Calculated properties

Crystal  Symmetry  Method  Remark  Specific surface energy [J/m²]
CuSe₂O₆(010) surface  Cc, #9  r²SCAN+U+rVV10  perhaps lowered by a distortion  0.45